Computed values

## CaY<sub>2</sub>Ni<sub>4</sub>In<sub>2</sub> [C2/m]
r2SCAN results
occupation n_4d per Y atom: 2.1
mean energy of the filled yttrium 4d states measured from the Fermi level: -2.09 eV
occupation n_3d per Ni atom: 8.9
mean energy of the filled nickel 3d states measured from the Fermi level: -1.70 eV
occupation n_5s per In atom: 1.3
mean energy of the filled indium 5s states measured from the Fermi level: -6.27 eV

## IrAl6Ge2 [P-62m]
r2SCAN results
occupation n_4p per Ge atom: 3.1
mean energy of the filled germanium 4p states measured from the Fermi level: -3.79 eV

## CeNdS<sub>3</sub> [Pnma]
r2SCAN results
occupation n_5d per Ce atom: 1.7
occupation n_4f per Ce atom: 1.2
centre of gravity of the occupied Ce 4f states with respect to the top of the valence band: -0.31 eV
occupation n_5d per Nd atom: 1.8
occupation n_3p per S atom: 4.7
centre of gravity of the occupied S 3p states with respect to the top of the valence band: -2.97 eV

## La<sub>2</sub>Ni<sub>3</sub>P [Fmmm]
r2SCAN results
occupation n_5d per La atom: 2.2
mean energy of the filled lanthanum 5d states measured from the Fermi level: -2.49 eV
occupation n_4f per La atom: 0.2
mean energy of the filled lanthanum 4f states measured from the Fermi level: -1.71 eV
occupation n_3d per Ni atom: 8.9
mean energy of the filled nickel 3d states measured from the Fermi level: -1.83 eV

## La<sub>3</sub>MgAl<sub>2</sub>O<sub>9</sub> [P-3m1]
r2SCAN results
occupation n_2p per O atom: 5.0
mean energy of the filled oxygen 2p states measured from the Fermi level: -2.03 eV

## La<sub>2</sub>MgRuC [P4/mmm]
r2SCAN results
occupation n_2p per C atom: 3.1
mean energy of the filled carbon 2p states measured from the Fermi level: -2.95 eV

## YSc<sub>2</sub>Ag<sub>6</sub> [C2/m]
r2SCAN results
occupation n_4d per Y atom: 2.3
mean energy of the filled yttrium 4d states measured from the Fermi level: -2.47 eV
occupation n_3d per Sc atom: 1.9
mean energy of the filled scandium 3d states measured from the Fermi level: -1.83 eV
occupation n_4d per Ag atom: 9.8
mean energy of the filled silver 4d states measured from the Fermi level: -5.30 eV

## C<sub>3</sub>H<sub>7</sub>FeN<sub>2</sub>O<sub>2</sub>S [P-1]
r2SCAN+rVV10 results
occupation n_2p per N atom: 2.9
centre of gravity of the occupied N 2p states with respect to the top of the valence band: -6.60 eV
occupation n_1s per H atom: 0.7
centre of gravity of the occupied H 1s states with respect to the top of the valence band: -5.37 eV
occupation n_3p per S atom: 4.2
centre of gravity of the occupied S 3p states with respect to the top of the valence band: -3.36 eV

## Rb<sub>3</sub>Ho<sub>2</sub>TmO<sub>6</sub> [C2/m]
r2SCAN results
occupation n_4p per Rb atom: 5.9
centre of gravity of the occupied Rb 4p states with respect to the top of the valence band: -10.02 eV
occupation n_5d per Ho atom: 1.3
centre of gravity of the occupied Ho 5d states with respect to the top of the valence band: -1.66 eV
occupation n_5d per Tm atom: 1.3
centre of gravity of the occupied Tm 5d states with respect to the top of the valence band: -1.64 eV

## TlAuUS<sub>3</sub> [Cmcm]
r2SCAN+rVV10 results
occupation n_6s per Tl atom: 1.9
centre of gravity of the occupied Tl 6s states with respect to the top of the valence band: -4.79 eV
occupation n_6p per Tl atom: 1.0
occupation n_5d per Au atom: 9.5
centre of gravity of the occupied Au 5d states with respect to the top of the valence band: -4.24 eV
occupation n_6d per U atom: 2.3

## Tl<sub>3</sub>CeU<sub>2</sub>Te<sub>6</sub> [C2/m]
r2SCAN+rVV10 results
occupation n_6s per Tl atom: 1.9
centre of gravity of the occupied Tl 6s states with respect to the top of the valence band: -5.43 eV
occupation n_6p per Tl atom: 1.0
occupation n_5d per Ce atom: 1.8
occupation n_4f per Ce atom: 1.2
centre of gravity of the occupied Ce 4f states with respect to the top of the valence band: -0.47 eV

## LiAcOS [P4/nmm]
r2SCAN results
occupation n_6d per Ac atom: 1.3
centre of gravity of the occupied Ac 6d states with respect to the top of the valence band: -2.10 eV
occupation n_5f per Ac atom: 0.5
centre of gravity of the occupied Ac 5f states with respect to the top of the valence band: -1.55 eV
occupation n_2p per O atom: 4.6
centre of gravity of the occupied O 2p states with respect to the top of the valence band: -1.69 eV

## C<sub>12</sub>H<sub>11</sub>Br<sub>2</sub>HgN<sub>9</sub>O [P-1]
r2SCAN+rVV10 results
occupation n_5d per Hg atom: 9.9
centre of gravity of the occupied Hg 5d states with respect to the top of the valence band: -4.90 eV
occupation n_2p per C atom: 2.6
centre of gravity of the occupied C 2p states with respect to the top of the valence band: -4.62 eV
occupation n_2p per O atom: 5.0
centre of gravity of the occupied O 2p states with respect to the top of the valence band: -2.64 eV

## C8H6ClNO2 [P212121]
r2SCAN+rVV10 results
occupation n_2p per N atom: 3.7
centre of gravity of the occupied N 2p states with respect to the top of the valence band: -6.62 eV
occupation n_3p per Cl atom: 5.1
centre of gravity of the occupied Cl 3p states with respect to the top of the valence band: -3.40 eV

## K<sub>2</sub>RuTe<sub>3</sub>O<sub>12</sub> [R-3m]
r2SCAN results
occupation n_5p per Te atom: 1.2
centre of gravity of the occupied Te 5p states with respect to the top of the valence band: -7.13 eV
occupation n_2p per O atom: 4.9
centre of gravity of the occupied O 2p states with respect to the top of the valence band: -3.87 eV

## Ca<sub>2</sub>NiCuAs<sub>2</sub> [P-6m2]
r2SCAN results
occupation n_4p per As atom: 4.6
mean energy of the filled arsenic 4p states measured from the Fermi level: -3.03 eV

## K<sub>3</sub>ScU<sub>2</sub>O<sub>9</sub> [P-3m1]
r2SCAN results
occupation n_3p per K atom: 6.0
centre of gravity of the occupied K 3p states with respect to the top of the valence band: -11.66 eV
occupation n_3d per Sc atom: 1.1
centre of gravity of the occupied Sc 3d states with respect to the top of the valence band: -2.33 eV
occupation n_6d per U atom: 1.8
centre of gravity of the occupied U 6d states with respect to the top of the valence band: -3.10 eV

## Sc<sub>2</sub>HfSe<sub>4</sub> [Cmmm]
r2SCAN results
occupation n_3d per Sc atom: 1.9
occupation n_5d per Hf atom: 2.9
occupation n_4p per Se atom: 4.6
mean energy of the filled selenium 4p states measured from the Fermi level: -4.53 eV

## KGaAsH [P3m1]
r2SCAN results
occupation n_3p per K atom: 6.0
centre of gravity of the occupied K 3p states with respect to the top of the valence band: -14.06 eV
occupation n_4s per Ga atom: 1.0
centre of gravity of the occupied Ga 4s states with respect to the top of the valence band: -6.84 eV
occupation n_4p per Ga atom: 2.0
occupation n_4s per As atom: 1.5

## Sr<sub>5</sub>SnGe<sub>2</sub> [I4/mcm]
r2SCAN results
occupation n_5s per Sn atom: 1.7
mean energy of the filled tin 5s states measured from the Fermi level: -6.52 eV
occupation n_5p per Sn atom: 4.4
mean energy of the filled tin 5p states measured from the Fermi level: -1.04 eV
occupation n_4s per Ge atom: 1.6
mean energy of the filled germanium 4s states measured from the Fermi level: -7.54 eV

## EuFe<sub>2</sub>Al<sub>8</sub> [Pbam]
r2SCAN results
occupation n_3p per Al atom: 2.1
mean energy of the filled aluminum 3p states measured from the Fermi level: -3.61 eV

## RbHg<sub>2</sub>RuBr<sub>8</sub> [P-1]
r2SCAN+rVV10 results
occupation n_4p per Br atom: 5.4
centre of gravity of the occupied Br 4p states with respect to the top of the valence band: -2.65 eV

## BaY<sub>2</sub>ZnO<sub>5</sub> [Pnma]
r2SCAN results
occupation n_5p per Ba atom: 5.9
centre of gravity of the occupied Ba 5p states with respect to the top of the valence band: -11.39 eV
occupation n_4d per Y atom: 1.3
centre of gravity of the occupied Y 4d states with respect to the top of the valence band: -2.80 eV
occupation n_3d per Zn atom: 9.9
centre of gravity of the occupied Zn 3d states with respect to the top of the valence band: -5.09 eV

## Ba<sub>2</sub>V<sub>3</sub>F<sub>10</sub> [C2/m]
r2SCAN+U results
occupation n_5p per Ba atom: 5.9
centre of gravity of the occupied Ba 5p states with respect to the top of the valence band: -13.42 eV
occupation n_3d per V atom: 3.4
centre of gravity of the occupied V 3d states with respect to the top of the valence band: -0.93 eV
occupation n_2p per F atom: 5.7
centre of gravity of the occupied F 2p states with respect to the top of the valence band: -6.30 eV